DFT results

With r2SCAN + SOC, we obtain for rhombohedral SrCeN₂ (space group R3̄m, #166) a VB spin splitting of 0.00 meV, a valence-band spin-splitting constant of 0.00 eV Å, an energy separation of the spin-split conduction bands of 0.00 meV and a conduction-band spin-splitting constant α of 0.00 eV Å.
With r2SCAN + SOC, we obtain for orthorhombic SrNiC₂ (space group Amm2, #38) a VB spin splitting of 120 meV, a valence-band spin-splitting constant of 0.63 eV Å, an energy separation of the spin-split conduction bands of 0.00 meV and a conduction-band spin-splitting constant α of 0.07 eV Å.
Calculations on C10H8O2 (space group P-1) with r2SCAN + SOC yield a VB spin splitting of 0.00 meV, a valence-band spin-splitting constant of 0.00 eV Å, an energy separation of the spin-split conduction bands of 0.00 meV and a conduction-band spin-splitting constant α of 0.00 eV Å.
With r2SCAN + SOC, we obtain for monoclinic C₈H₂₀N₂O₁₀ (space group P2₁/c, #14) a VB spin splitting of 0.00 meV, a valence-band spin-splitting constant of 0.00 eV Å, an energy separation of the spin-split conduction bands of 0.00 meV and a conduction-band spin-splitting constant α of 0.00 eV Å.
Calculations on orthorhombic Cs₂Pb₂ICl₅ (space group Amm2, #38) with r2SCAN + SOC yield a VB spin splitting of 9 meV, a valence-band spin-splitting constant of 0.41 eV Å, an energy separation of the spin-split conduction bands of 31 meV and a conduction-band spin-splitting constant α of 0.69 eV Å.
With r2SCAN + SOC, we obtain for rhombohedral LiSr₃Be₃(BO₃)₃F₄ (space group R3m, #160) a VB spin splitting of 0.00 meV and an energy separation of the spin-split conduction bands of 0.00 meV.
With r2SCAN + SOC, we obtain for monoclinic RbLiZrS₃ (space group P2₁/m, #11) a VB spin splitting of 0.00 meV, a valence-band spin-splitting constant of 0.00 eV Å, an energy separation of the spin-split conduction bands of 0.00 meV and a conduction-band spin-splitting constant α of 0.00 eV Å.
With r2SCAN + SOC, we obtain for AgBSe2 (space group P21) a VB spin splitting of 95 meV, a valence-band spin-splitting constant of 0.46 eV Å, an energy separation of the spin-split conduction bands of 6 meV and a conduction-band spin-splitting constant α of 0.18 eV Å.
Calculations on double half-Heusler Ti₂Ni₂InSb with r2SCAN + SOC yield a VB spin splitting of 0.00 meV, an energy separation of the spin-split conduction bands of 8 meV and a conduction-band spin-splitting constant α of 0.18 eV Å.
With r2SCAN + SOC, we obtain for hexagonal Sr₄OBr₆ (space group P6₃mc, #186) a VB spin splitting of 0.00 meV and an energy separation of the spin-split conduction bands of 0.00 meV.
Calculations on C15H18O3S (space group P21) with r2SCAN + SOC yield a VB spin splitting of 0.00 meV and an energy separation of the spin-split conduction bands of 0.00 meV.
Calculations on rhombohedral Cs₂TlCl₃ (space group R3̄c, #167) with r2SCAN + SOC yield a VB spin splitting of 0.00 meV, a valence-band spin-splitting constant of 0.00 eV Å, an energy separation of the spin-split conduction bands of 0.00 meV and a conduction-band spin-splitting constant α of 0.00 eV Å.